Simulation summary

crystal & space group & theory & result \\
\hline
Cs3CdPu2S6 & C2/m & r2SCAN+rVV10 & electrons per atom (filled shells, Cs 5p) 5.9; band centre from the Fermi level (filled shells, Cs 5p) -9.29 eV; electrons per atom (filled shells, Cd 4d) 10; band centre from the Fermi level (filled shells, Cd 4d) -8.54 eV; electrons per atom (filled shells, Pu 6d) 2.2; electrons per atom (filled shells, Pu 5f) 5.1 \\
Ca5Al2Ge2N8 & #60 & r2SCAN & electrons per atom (filled shells, Al 3p) 1.0; band centre from the valence band top (filled shells, Al 3p) -3.15 eV; electrons per atom (filled shells, Ge 4s) 1.0; band centre from the valence band top (filled shells, Ge 4s) -10.67 eV; electrons per atom (filled shells, Ge 4p) 1.2; band centre from the valence band top (filled shells, Ge 4p) -4.08 eV \\
SrCaMgAsP & #36 & r2SCAN+rVV10 & shear modulus 34.6 GPa; Young's modulus 83.9 GPa; Poisson ratio 0.21; density 3.39 g/cm³; hydrostatic bulk modulus 47.0 GPa; universal anisotropy index 0.41 \\
CrCo4Ni & P4/mmm & r2SCAN & interband ε2 (0.5 eV) 90; interband ε2 (0.75 eV) 88; interband ε2 (1 eV) 59; interband ε2 (1.25 eV) 43; interband ε2 (1.5 eV) 36; interband ε2 (2 eV) 28 \\